{"compound": "BaPtGe3", "space_group": "I4mm", "method": "r²SCAN", "bulk resistivity at room temperature [micro-ohm cm]": 21}
{"compound": "B4 Rh5 Sr2", "space_group": "Fmmm", "method": "r²SCAN", "bulk resistivity at room temperature [micro-ohm cm]": 45}
{"compound": "Al2 Au2 Th1", "space_group": "P4/nmm", "method": "r²SCAN", "bulk resistivity at room temperature [micro-ohm cm]": 19}
{"compound": "Pt5 Sr1", "space_group": "P6/mmm", "method": "r²SCAN", "bulk resistivity at room temperature [micro-ohm cm]": 17}
{"compound": "Co2 Cu1 Pt3", "space_group": "P4/mmm", "method": "GGA-PBEsol", "bulk resistivity at room temperature [micro-ohm cm]": 5}
{"compound": "EuIr2", "space_group": "Fd-3m", "method": "GGA-PBEsol", "bulk resistivity at room temperature [micro-ohm cm]": 63}
{"compound": "Al1 La1", "space_group": "Cmcm", "method": "r²SCAN", "bulk resistivity at room temperature [micro-ohm cm]": 47}
{"compound": "Nd1 Zn5", "space_group": "P6/mmm", "method": "r²SCAN", "bulk resistivity at room temperature [micro-ohm cm]": 27}
{"compound": "CaNi3AgB", "space_group": "P6/mmm", "method": "r²SCAN", "bulk resistivity at room temperature [micro-ohm cm]": 12}
{"compound": "Sc2HfAl9", "space_group": "P4/mmm", "method": "PBEsol+SOC", "bulk resistivity at room temperature [micro-ohm cm]": 10}
{"compound": "Co1 Fe2", "space_group": "Cmmm", "method": "GGA-PBEsol", "bulk resistivity at room temperature [micro-ohm cm]": 3}
{"compound": "Ba4Bi3", "space_group": "I-43d", "method": "r²SCAN", "bulk resistivity at room temperature [micro-ohm cm]": 200}